Within HSE06, manganese aluminum [P4/mmm, No. 123] (spin spiral with a rotation angle of 120°) (remark: doubtful) is found to have a ΔE vs. the calculation with initially parallel spins of 93.94 meV per Mn atom.